Simulation summary

Task: estimate the r2SCAN meta-GGA result for a neutral Nb vacancy (site 4 of 5) in Nb12InAl3 (Pmmm) (32-atom cell).
Answer: average nearest-neighbor outward relaxation at the defect site -0.020 Å and largest displacement of a host atom 0.145 Å

Task: estimate the HSE06 hybrid DFT result for the (11-20) surface of CuAlF6 (R-3) (7.3 Å film).
Answer: maximum site-projected spin moment 1.267 μB

Q: What does HSE06 hybrid DFT give for a gallium-for-tin substitution (Ga_Sn) in PdAuSn4 (P4/mmm) (1 in 16)?
A: The density of states N(E) averaged over approximately EF ± 0.4 eV is 0.349 states/eV per atom.

Task: estimate the HSE06 hybrid DFT result for SrBiAs(001) (Cmcm) (4.3 Å film).
Answer: calculated energy gap 0.00 eV